First-principles data

Compound & Symmetry & Theory & Remark & Energy per atom referenced to the CsCl-type structure [meV/atom] \\
\hline
CoMn & P4/mmm, No. 123 & MEAM (force field) & not the ground state & -25.69 \\
InPd & P6/mmm, No. 191 & RPA@r²SCAN & - & 65.41 \\